Within DFT (r2SCAN), ScPd5Al (P4/mmm) is found to have a ρλ product along the least favorable axis of 16.9 ×10⁻¹⁶ Ω m². Within DFT (r2SCAN), orthorhombic Ca3Ir2Zn3 intermetallic (Pnma) is found to have a ρλ product along the least favorable axis of 40.4 ×10⁻¹⁶ Ω m².